Calculated properties

1. the reaction RhO(cod)* → Rh(cod)* + O* on Rh(111), cod: 1,5-cyclooctadiene: rev-vdW-DF2 Rh-O separation at the saddle point for the dissociating bond 2.25 Å, imaginary frequency of the transition state (magnitude, rigid slab) 52 cm^-1, q<sub>Bader</sub>(ads) at the TS -0.37 e, ZPE correction to the forward barrier -0.02 eV
2. the reaction Rh(acac)3* → Rh(acac)2* + acac* on Si-terminated MnP-type RhSi(011) (axes b < a < c) precovered with 2.5 N(CH3)2 per nm², 1.58 nm² cell, acac: acetylacetonate: rev-vdW-DF2 (remark: a lower path may have been missed) Rh-O separation at the saddle point for the dissociating bond 2.50 Å, imaginary frequency of the transition state (magnitude, rigid slab) 108 cm^-1, q<sub>Bader</sub>(ads) at the TS -1.46 e, ZPE correction to the forward barrier -0.10 eV